{"compound": "monoclinic CdSnSi₂O₇", "space_group": "C2", "method": "DFT-LDA", "hole eff. mass (directional harmonic avg.) [m_e]": 1.971}